DFT results

Calculations on a periodically ordered alloy containing 1 Ni_Cu per 16 Cu lattice sites in Cu (space group No. 225) (charge-neutral Cu15Ni supercell (Im-3m)) with RPBE yield a mean lattice parameter ⟨a⟩ (host-cell basis) of 3.662 angstrom.